formula & symmetry & case & theory & remark & top zone-centre optical mode [cm^-1] \\
\hline
Zr4CN3 & R-3m, #166 & [0001]–[1-100] shear strain: +3% & DFT (PBEsol) & without LO-TO splitting & 614 \\